Ca3FeRhO6 (R-3c) / r²SCAN+U / mean Bader basin volume (Ca): 11.4 Å³ / mean Bader basin volume (Fe): 8.8 Å³ / mean Bader basin volume (Rh): 10.9 Å³ / mean Bader basin volume (O): 12.7 Å³
Ce12Re5C15 (P-62m) / r2SCAN / mean Bader basin volume (Ce): 19.6 Å³ / mean Bader basin volume (Re): 20.7 Å³ / mean Bader basin volume (C): 13.7 Å³
Cs2NpO2Br4 (C2/m) / r²SCAN+U / mean Bader basin volume (Cs): 40.0 Å³ / mean Bader basin volume (Np): 16.7 Å³ / mean Bader basin volume (O): 20.3 Å³ / mean Bader basin volume (Br): 40.9 Å³
ZnMn11O16 (C222) / r²SCAN+U / mean Bader basin volume (Zn): 10.9 Å³ / mean Bader basin volume (Mn): 9.1 Å³ / mean Bader basin volume (O): 12.7 Å³
B2 TiCo (Pm-3m) / r2SCAN / mean Bader basin volume (Ti): 9.9 Å³ / mean Bader basin volume (Co): 16.8 Å³
Pu7AsBr12 (R-3) / r²SCAN+U / mean Bader basin volume (Pu): 24.4 Å³ / mean Bader basin volume (As): 33.5 Å³ / mean Bader basin volume (Br): 41.4 Å³
copper monotelluride (CuTe) (C2/m) / r2SCAN / mean Bader basin volume (Cu): 14.3 Å³ / mean Bader basin volume (Te): 32.4 Å³
Y4HfP5 (I4/mmm) / r2SCAN / mean Bader basin volume (Y): 14.7 Å³ / mean Bader basin volume (Hf): 14.6 Å³ / mean Bader basin volume (P): 28.8 Å³
bromellite (beryllium oxide) / r2SCAN / mean Bader basin volume (Be): 1.4 Å³ / mean Bader basin volume (O): 12.3 Å³
Y2CuAl3 (P63/mmc) / r2SCAN / mean Bader basin volume (Y): 16.8 Å³ / mean Bader basin volume (Cu): 21.2 Å³ / mean Bader basin volume (Al): 20.2 Å³
VCrIrSi (F-43m) / r2SCAN / mean Bader basin volume (V): 8.9 Å³ / mean Bader basin volume (Cr): 10.6 Å³ / mean Bader basin volume (Ir): 19.1 Å³ / mean Bader basin volume (Si): 11.2 Å³
MnTiS4 (P2/m) / r²SCAN+rVV10 / mean Bader basin volume (Mn): 8.9 Å³ / mean Bader basin volume (Ti): 8.6 Å³ / mean Bader basin volume (S): 24.4 Å³
Hf2MnNi9 (P4/mmm) / r2SCAN / mean Bader basin volume (Hf): 11.9 Å³ / mean Bader basin volume (Mn): 10.3 Å³ / mean Bader basin volume (Ni): 12.4 Å³
CeEu2TaO6 (P21/c) / r²SCAN+U / mean Bader basin volume (Ce): 17.5 Å³ / mean Bader basin volume (Eu): 17.9 Å³ / mean Bader basin volume (Ta): 9.1 Å³ / mean Bader basin volume (O): 14.0 Å³
AuV3O9 (C2/c) / r2SCAN / mean Bader basin volume (Au): 16.8 Å³ / mean Bader basin volume (V): 7.8 Å³ / mean Bader basin volume (O): 17.5 Å³
CoSi4 (I4/mmm) / r2SCAN / mean Bader basin volume (Co): 12.5 Å³ / mean Bader basin volume (Si): 14.3 Å³
NaCaB5O6(OH)6·5H2O (P-1) / r²SCAN+rVV10 / mean Bader basin volume (Na): 8.2 Å³ / mean Bader basin volume (Ca): 11.6 Å³ / mean Bader basin volume (H): 1.8 Å³ / mean Bader basin volume (B): 1.3 Å³ / mean Bader basin volume (O): 16.0 Å³
LiPdH2F8 (P-1) / r²SCAN+rVV10 / mean Bader basin volume (Li): 3.0 Å³ / mean Bader basin volume (Pd): 9.7 Å³ / mean Bader basin volume (H): 1.1 Å³ / mean Bader basin volume (F): 14.1 Å³
LaRh2Al2 (I4/mmm) / r2SCAN / mean Bader basin volume (La): 21.2 Å³ / mean Bader basin volume (Rh): 27.2 Å³ / mean Bader basin volume (Al): 9.6 Å³
Ba2AuZn7 (P-4m2) / r2SCAN / mean Bader basin volume (Ba): 26.6 Å³ / mean Bader basin volume (Au): 26.6 Å³ / mean Bader basin volume (Zn): 20.2 Å³
Sr(H2S)(SH)2 (Pmc21) / r²SCAN+rVV10 / mean Bader basin volume (Sr): 19.0 Å³ / mean Bader basin volume (H): 6.1 Å³ / mean Bader basin volume (S): 29.8 Å³
Mn2Zn (I4/mmm) / r2SCAN / mean Bader basin volume (Mn): 13.7 Å³ / mean Bader basin volume (Zn): 15.4 Å³
CeYbAl2O6 (Imm2) / r²SCAN+U / mean Bader basin volume (Ce): 15.3 Å³ / mean Bader basin volume (Yb): 12.5 Å³ / mean Bader basin volume (Al): 3.1 Å³ / mean Bader basin volume (O): 11.6 Å³
TiCoPt2 (I4/mmm) / r2SCAN / mean Bader basin volume (Ti): 8.8 Å³ / mean Bader basin volume (Co): 11.2 Å³ / mean Bader basin volume (Pt): 18.3 Å³